DFT results

Within DD-RSH-CAM, selenium at the oxygen position (SeO) in rocksalt magnesium monoxide (remark: the carriers may be the host's own; a charge may not be stable; the host's gap may be too wide) is found to have a (+4/+1) transition level above the valence band of 2.03 eV and a (+4/+1) transition level below the conduction band of 6.50 eV.
Within DD-PBE0, O-vacancy defect in amorphous Ga2O3 (model 7 (180 atoms/cell), Fermi level at EC, reservoir ½O2) (remark: a learned potential made the glass; not checked against measurements; corrected for the glass's own relaxation) is found to have a formation plus migration energy for long-range diffusion, from the lowest-energy site, charge state +2 of 5.95 eV.